Calculated properties

* OH-terminated amorphous InGaZnO4 (6.9 OH nm⁻²), O atom (bonded to C and Si, and to Ga of the surface) of intact adsorbed Si(OEt)4, adsorbed at an areal density of 0.86/nm²: r2SCAN ΔSCF on r2SCAN+rVV10 geometries (remark: not checked against measurements; one small patch, and a learned potential made the glass; the surface is metastable, as it has a lower form; partly dissociated, with a bond stretched by over 18%; a bond of the surface opens) O 1s BE shift from O bonded to C and Si in TEOS vapor -1.03 eV, initial-state part of the O 1s shift (relative to O bonded to C and Si in gaseous Si(OEt)4) 0.43 eV, final-state (screening) part of the O 1s shift (relative to O bonded to C and Si in gaseous Si(OEt)4) -1.46 eV
* Bi_i in amorphous SiO2, q = +3, midgap Fermi level, mean over the most stable site in each supercell: PBEsol on r2SCAN geometries (remark: not checked against measurements; a learned potential made the glass) solution energy referenced to bulk Bi 6.52 eV, solution energy relative to an isolated Bi atom 3.61 eV
* reaction Ru(CH3C(O)CHC(CH2)O)(acac)2* → Ru(acac)2* + CH3C(O)CHC(CH2)O* on Ru(10-15), acac: acetylacetonate: harmonic transition-state theory on optB88-vdW//rev-vdW-DF2 (remark: the same calculation in rev-vdW-DF2 missed its lab check on barriers) 200 °C forward rate constant, log10(k/s⁻¹) 7.2, 300 °C forward rate constant, log10(k/s⁻¹) 8.4, 400 °C forward rate constant, log10(k/s⁻¹) 9.3, log₁₀(k_−1/s⁻¹), reverse step, per site with θ = 1 for each reacting adsorbate, T = 300 °C -1.3
* first transition state in the aqueous cleavage of the Ge-F bond of Ge(OH)3-F by H3PO4, 3 further explicit waters, etchant at 1 mol/L, associative path; at this point: Ge-O forms and 2 H transfers: B3LYP-D4/C-PCM Ge–F(leaving group) distance 1.788 Å, unsigned wavenumber of the imaginary mode 76 cm-1, d(Ge–O) of the forming bond 2.316 Å, entering group–reaction centre–leaving group angle 178 °